SrGe₂ (strontium digermanide) [P3̄m1], neutral interstitial N atom (Nᵢ), calculated in a cell of 27 atoms; PBE (remark: doubtful); total spin magnetic moment of the cell: 0.307 μB; largest atomic spin magnetic moment: 0.034 μB
(010)-oriented As1 O1 Ta1 surface [P2₁/c], d_slab = 11.3 Å; r²SCAN; workfunction: 4.58 eV
diamond (carbon); HSE06; calculated VBM–CBM gap: 5.33 eV; vs experiment: band gap 5.4 eV (diamond, 298 K)
Hf1 O8 Zr3 [Amm2]; PBE; a: 3.616 Å; cell length b: 7.230 Å; cell parameter along the c axis: 10.54 Å
AlP (aluminum monophosphide), 2D sheet; PBEsol; electron affinity: 3.13 eV
Al3 Lu1 O6 [R3], substitutional Hg on the Al site (HgAl) (site 1 of 3), substitution level 1/12; PBE+D3(BJ); total spin magnetic moment of the cell: 1 μB; largest atomic spin magnetic moment: 0.159 μB
MgSiN2 [P3m1], (11-20) surface, 4.7 Å film; PBE; calculated VBM–CBM gap: 1.49 eV; vs experiment: bulk MgSiN2 (Pna21): band gap 5.6 eV (X-ray emission and absorption)
Mo2 Nb1 Re1 S8 [Pm]; PBE+D3(BJ); a: 7.010 Å; cell length b: 3.169 Å; cell parameter along the c axis: 9.471 Å; mass density: 5.800 g/cm^3; ⟨d_NN⟩: 2.397 Å; cell angle beta (conventional cell): 98.08 deg